Calculated properties

1. orthorhombic RuB2, point defect Ni_Ru, 1 out of 8: r²SCAN ΔE_sub 1.57 eV
2. orthorhombic NaGe3P3 (space group Pmc2_1, No. 26), point defect Si_P (site 1 of 3), 1 out of 12: PET-MAD-S 1.6 (machine-learned potential) ΔE_sub 1.33 eV
3. Hf2ZrSe3Te3 (space group P3m1), Sn substituting for Hf (site 2 of 2), 1 in 8: PET-OMAD-S (machine-learned potential) (remark: doubtful: it includes the strain energy of another functional's geometry) ΔE_sub 2.94 eV
4. orthorhombic SbSI (space group Pnma, No. 62), point defect Te_I, 1 out of 8: PET-OMat-S+D3(BJ) (machine-learned potential) ΔE_sub 1.46 eV
5. Ge3Si3N8 (space group C2), S substituting for N (site 2 of 4), 1 in 16: LAK (remark: doubtful: it includes the strain energy of another functional's geometry) ΔE_sub 4.35 eV
6. monoclinic Cu3Se2 (space group Cm, No. 8), point defect Li_Cu (7-fold site), 1 out of 18: PET-MAD-S 1.6 (machine-learned potential) ΔE_sub -1.51 eV
7. zinc-blende GaN (space group F-43m, No. 216), point defect Ge_Ga, 1 out of 16: SCAN (remark: doubtful: it includes the strain energy of another functional's geometry) ΔE_sub 2.32 eV
8. ZrSiC2 (space group R3m), Ga substituting for Si, 1 in 7: DFT-LDA (remark: doubtful: it includes the strain energy of another functional's geometry) ΔE_sub 1.61 eV